With r2SCAN+U, we obtain for Lu₃Mn₅O₁₄ in No. 166 a maximum magnetic moment on an individual atom of 3.46 μ_B, a μ0M of 0.81 T and a magnetic energy difference ΔE = E_other − EFM (lowest-energy other order) of 4 meV per magnetic atom.

With r2SCAN, we obtain for FrH in No. 194 an incompressibility of 7 GPa.